DFT results

CaY5Ag3 (Amm2); rMS-RPBEl (remark: doubtful: it includes the strain energy of another functional's geometry); formation energy referenced to the P-62m phases of Ca2Ag and Y2Ag: 37.53 meV per atom
Ca5YAg3 (Amm2); rMS-RPBEl (remark: doubtful: it includes the strain energy of another functional's geometry); formation energy referenced to the P-62m phases of Ca2Ag and Y2Ag: 45.38 meV per atom